When TiZrHf2O8 [P-42m, #111] ((001)-plane biaxial strain: -1.5%) is calculated with LDA (remark: doubtful), the hole conductivity effective mass (directional harmonic mean) is 2.381 m₀ and the strain energy is 7.989 meV atom⁻¹.
We ran PW91 on a sheet of Pb3GeSSe7 (on the lattice of Sn3GeSSe7) and found that its density of states within about 0.2 eV of the Fermi energy is 0.435 states/eV per atom.
We ran PET-OMat-S (machine-learned potential) on Ni3Pt5Ge2Si6 [Pm, #6] and found that its bulk modulus K is 158 GPa.
When Pb3Si5 [Cm] is calculated with PET-MAD-S 1.6 (machine-learned potential) (remark: without LO-TO splitting), the highest phonon wavenumber at q = 0 (without LO–TO splitting) is 489 cm-1.